Compound  Symmetry  System  Theory  Remark  Result  measured
Nb2S2SeTe  P3m1, trigonal  P3m1 order with 31% unlike pairs  DFT (PBEsol)  doubtful  electronic DOS in a window of about ±0.4 eV centered on the Fermi energy 0.752 states/eV per atom  -
h-boron nitride  P6_3/mmc, hexagonal  +1.5% uniaxial strain along [1-100], other dimensions held  rVV10  -  calculated band gap 3.5 eV  unstrained BN (hexagonal, P63/mmc): band gap 6.4 eV (approximate)
Fe8PtNi3  P-3m1, trigonal  +1.5% uniaxial strain along [0001], other dimensions held  DFT (PBEsol)  -  calculated band gap 0.0 eV  -
Ag4FCl3  P4/mmm, tetragonal  +1% biaxial strain in the (110) plane  DFT (PBEsol)  -  electron effective mass 0.28 mₑ  -
CdZnSn2O6  R3, rhombohedral  -0.5% biaxial strain in the (0001) plane  DFT (PBEsol)  -  lattice parameter a 5.388 Å; c 14.49 Å; mass density 6.991 g/cm3; avg. NN distance rNN 2.061 Å; minimum distance from O to its nearest neighbors 2.039 Å; longest O bond length in the first coordination shell 2.286 Å  -
K10N3Cl  P-6m2, hexagonal  -  DFT (PBEsol)  doubtful  lattice parameter a 10.32 Å  -
VNiSi  F-43m  on the lattice of TaNiSi  DFT-LDA  -  calculated band gap 0.0 eV  -
ditungsten nitride  P-3m1, trigonal  -  RPBE  -  electronic DOS in a window of about ±0.2 eV centered on the Fermi energy 0.669 states/eV per atom; average electron speed at the Fermi level 4.514 10⁵ m/s  -